compound & system & theory & remark & polarization P from ionic displacements and formal charges [μC cm⁻²] \\
\hline
perovskite SrTiO3 with 1 Bi for Sr and 1 Li for Sr in 8 formula units & lowest arrangement found, stress-free, space group Pmm2, pseudocubic axes a ≤ b ≤ c & LDA & not checked against measurements; the cell is polar, so this may be a frozen ferroelectric's response; its symmetry isn't settled; omits the quantum motion that keeps real SrTiO3 non-polar; includes local shifts around the defects & 33.1 \\